Calculated properties

Crystal & Method & Remark & Transition-state electronic energy relative to the separated reactants (quartet path, step 1 of 2) [kJ/mol] & Transition-state electronic energy relative to the separated reactants (quartet path, step 2 of 2) [kJ/mol] \\
\hline
the gas-phase silylation RuF5 + Si2Cl6 → Ru(SiCl3)F4 + SiCl3F & PW6B95-D3(BJ) on a saddle from the learned potential OrbMol-v2 & not checked against measurements; DFT didn't confirm this saddle & -28.8 & -115.4 \\